Crystal; Case; Method; Length of the reacting Ir–N bond in the first reactant [Å]; Mayer bond order (MBO) of the reactive Ir–N bond in the first reactant; First reactant's Hirshfeld charge on iridium [e]; Length of the reacting H–Cl bond in the second reactant [Å]; H–Cl Mayer bond order in the second reactant (reacting bond)
the gas-phase protolysis Ir(Me-amd)(CO)2 + HCl → IrCl(CO)2 + HMe-amd; HMe-amd: N,N'-dimethylacetamidine, Me-amd: N,N'-dimethylacetamidinate; ωB97X-D3(BJ); 2.08; 1.02; 0.06; 1.28; 0.99